Simulation summary

the SiH$_3$Cl adsorbate on W(110) was studied in rev-vdW-DF2 (remark: some starts fell apart, so it may be short-lived), where its shortest adsorbate-to-substrate Si–W bond distance equals 2.51 Å, its shortest adsorbate-to-substrate H–W bond distance equals 1.82 Å, its maximum Si-H bond length within the adsorbate equals 1.75 Å and its intra-adsorbate Si–Cl bond length equals 2.06 Å. SiH4 adsorbed on bare tetragonal W2N(001), of the β-Mo2N type (coverage 0.68 per nm², reacted: split into SiH (on W) and 3 × H (on W), 3 Si-H bonds opened) was studied in rev-vdW-DF2 (remark: the surface is metastable, as it has a lower form), where its shortest Si(adsorbate)-W(surface) bond length equals 2.52 Å.